Calculated properties

Compound & Space group & System & Functional & Remark & Result \\
\hline
monoclinic ZrO2 & P21/c & Ca on Zr's site next to N on O's site, charge +2, spin 1/2, on the O site with 3 Zr at a mean 2.09 Å, about C1 symmetry, nucleus: O with 1 N at 1.37 Å and 3 Zr at 2.27 to 2.39 Å, 1.37 Å from the atom with the most spin & r²SCAN on HSE06 geometries & in a test radical the isotropic part was over 25% off the all-electron value & ¹⁷O isotropic hyperfine coupling constant -20.8 MHz; anisotropic ¹⁷O hyperfine coupling constant b (A∥ = a + 2b) -21.4 MHz \\
wurtzite BeO & P6$_{3}$mc, hexagonal & Li$_{Be}$, charge -1, atom: O with 3 Be at 1.58 Å and 1 Li at 1.81 Å, 1.8 Å from the defect & r2SCAN & - & net Bader charge on O in the ground state -1.69 e; O Bader charge variation ΔQ with respect to the perfect lattice 0.03 e \\
polar orthorhombic (Pca21) Hf0.5Zr0.5O2 with Ho on 6.25% of the cation sites and compensating vacancies on 1.56% of the O sites & - & stress-free, one quasi-random Hf15Zr15Ho2O63 cell, uniform polarization reversal through the tetragonal structure & r²SCAN+rVV10 & - & mean anion–cation relative displacement 0.536 Å; path-averaged dynamical charge of the anion -1.96 e \\
initially bare Cu(111), then modified (added F: 6.1 per nm²) & - & recoil ejection of CuF from the surface, kick along the outward normal to the group CuF as a whole with ligands that it shared with its neighbours, which has 9 Cu-Cu and 2 F-Cu bonds to the surface and whose Cu lies 1.44 Å below the highest atom, 0.66 nm² cell at 0 K, one trajectory after a recoil of 5.356 eV & r²SCAN molecular dynamics & may be off, as the trajectory didn't conserve energy well & sphere-integrated magnetic moment on the CuF fragment after 15.46 fs 0.00 μ_B; sphere-integrated magnetic moment on the CuF fragment after 31.11 fs 0.00 μ_B; sphere-integrated magnetic moment on the CuF fragment after 47.9 fs 0.00 μ_B; sphere-integrated magnetic moment on the CuF fragment after 70.34 fs 0.00 μ_B; sphere-integrated magnetic moment on the CuF fragment after 93.23 fs 0.00 μ_B; sphere-integrated magnetic moment on the CuF fragment after 119.38 fs 0.00 μ_B \\
SiH$_{2}$CH$_{3}$ adsorbate on the Si termination of TiSi$_{2}$(111) (C54 structure) with an existing titanium adlayer of 17.6 atoms nm⁻² & - & cell cross-section 1.36 nm^2 & rev-vdW-DF2 & this method missed its lab check on clean surfaces; the program warned about an electronic state; an adsorbed state may be short-lived & formation energy referenced to gas-phase CH$_{4}$, SiH$_{4}$ and H$_{2}$ -1.83 eV; ΔΔE_ads vs. clean surface (positive = weaker binding) -1.54 eV \\
CH$_{2}$CHCH$_{2}$O* dissociation to CH$_{2}$CHCH$_{2}$* + O* at the (111) surface of nickel & - & - & rev-vdW-DF2 & not checked against measurements & reaction energy with each species adsorbed separately -0.69 eV \\
zincite (ZnO) & - & C$_{O}$, M$_{tot}$ = 3 μ_B at q = +1, M$_{tot}$ = 2 μ_B at q = 0 & HSE06 & one charge is never the lowest (negative U); such values missed their lab check & emission FWHM at 0 K for hole capture in charge state 0 0.37 eV \\
the gas-phase ligand exchange SiH(CH3)3 + SiH3N(CH3)2 → SiH(CH3)2(N(CH3)2) + SiH3CH3 & - & - & transition-state theory with Eckart tunneling on PBE0-D3(BJ)//ωB97X-D3(BJ) & not checked against measurements & log10 k$_{HPL}$ at 100 °C (k in cm³/molecule/s) -42.6; log10 k$_{HPL}$ at 200 °C (k in cm³/molecule/s) -37.1; log10 k$_{HPL}$ at 300 °C (k in cm³/molecule/s) -33.5; log10 k$_{HPL}$ at 400 °C (k in cm³/molecule/s) -30.9 \\
BHN(C(CH$_{3}$)(NCH$_{3}$))(CH$_{3}$)(ad) on the ruthenium (10$\bar{1}$1) crystal face & - & - & rev-vdW-DF2 & some starts fell apart, so it may be short-lived & Bader charge on the adsorbate (net) -0.55 e; ΔΦ (after minus before adsorption) at one adsorbate per 0.93 nm² -1.25 eV; top harmonic vibrational frequency of the adsorbed species 3030 cm⁻¹ \\
N substituting for O near the a-HfO$_{2}$/a-In$_{3}$GaZn$_{2}$O$_{8}$ interface & - & at a depth of 6.4 Å in amorphous In$_{3}$GaZn$_{2}$O$_{8}$ from interface 1, with 1 Ga, 2 In and 1 Zn nearest neighbors & TASK & one site in one model; the glass itself may hold the carrier; includes a wider rearrangement of the stack; not converged with the cell's size; its depth differs with its charge; the same calculation in HSE06 missed its lab check & Fermi level above the amorphous In$_{3}$GaZn$_{2}$O$_{8}$ VBM at which charge states +5 and +4 have equal formation energy 0.29 eV; Fermi level above the amorphous In$_{3}$GaZn$_{2}$O$_{8}$ VBM at which charge states +4 and +2 have equal formation energy 0.32 eV \\
ordered Hf$_{0.5}$Zr$_{0.5}$O$_{2}$ & Pc, monoclinic & Pt$_{Hf}$, polar orthorhombic phase, Hf and Zr in alternate (001) planes, charge -1, spin 1/2, about C1 symmetry, nucleus: Zr with 7 O at 2.03 to 2.28 Å, 3.22 Å from the atom with the most spin & HSE06 & not checked against measurements & quadrupolar coupling constant of ⁹¹Zr -32.7 MHz; EFG asymmetry parameter η 0.76 \\
Ga1 N1 & P6$_{3}$mc, hexagonal & Se substituting for N at an a-type threading edge dislocation (TED), Burgers vector 1/3⟨11-20⟩, line along [0001], glide plane (1-100), core structure: 5/7 ring, one defect per 10.4 Å of line & r2SCAN & - & nearest-neighbour distance of Se in the bulk, charge state +1 2.32 Å; net charge on the selenium atom from Löwdin population analysis, for the bulk defect with total charge +1 0.02 e \\